First-principles data

Within VASP (PBEsol), GaP with 10^17.25 beryllium dopant atoms per cubic centimetre, synthesized at 750 °C with the anion share set to 0.2 (remark: an upper limit) is found to have a log10 of the compensating charge density in e/cm³ of 12.